Calculated properties

1. VSSe, isolated sheet, biaxial strain ε∥ = -0.5%: DFT-PBE mean distance to the nearest neighbour 2.383 Å, height between the outermost atoms 3.200 Å, shortest distance from V to its first shell of neighbours 2.327 Å, longest distance from V to its first shell of neighbours 2.520 Å
2. CdSe [P3221]: PBE+D3(BJ) (remark: doubtful) mean distance to the nearest neighbour 2.639 Å, lattice constant c 9.843 Å, mean distance from the Cd site to its 2 nearest neighbours 2.639 Å
3. trigonal K3AgCr2O8 [P-3m1, #164], applied [0001]–[1-100] shear of +3.38%: DFT-PBE mean distance to the nearest neighbour 1.939 Å, shortest distance from Ag to its first shell of neighbours 2.389 Å, longest distance from Ag to its first shell of neighbours 2.481 Å
4. monoclinic In4Al2P5Sb [Pm, #6], under uniaxial strain of -4.5% in the [001] direction, other dimensions fixed: DFT-PBEsol mean distance to the nearest neighbour 2.426 Å, shortest distance from Sb to its first shell of neighbours 2.586 Å, longest distance from Sb to its first shell of neighbours 2.714 Å
5. trigonal potassium hexafluorogermanate, under uniaxial strain of +1% in the [0001] direction, other dimensions fixed: DFT-PBEsol mean distance to the nearest neighbour 2.047 Å, shortest distance from F to its first shell of neighbours 1.820 Å, longest distance from F to its first shell of neighbours 1.820 Å
6. monoclinic Ta2NbC3 [C2/m, #12], under uniaxial strain of +2.4% in the [001] direction, other dimensions fixed: DFT-PBE mean distance to the nearest neighbour 2.243 Å, shortest distance from Ta to its first shell of neighbours 2.236 Å, longest distance from Ta to its first shell of neighbours 2.276 Å
7. hexagonal VMo2CrN4 [P-6m2, #187], applied [11-20]–[0001] shear of +5.4%: DFT-PBEsol mean distance to the nearest neighbour 2.012 Å, shortest distance from Cr to its first shell of neighbours 1.958 Å, longest distance from Cr to its first shell of neighbours 2.085 Å
8. As2Te3 (arsenic telluride), isolated sheet, uniaxially strained by +1.5% along a shortest lattice vector, transverse dimensions unchanged: DFT-PBEsol mean distance to the nearest neighbour 2.715 Å, height between the outermost atoms 5.949 Å, shortest distance from As to its first shell of neighbours 2.634 Å, longest distance from As to its first shell of neighbours 2.934 Å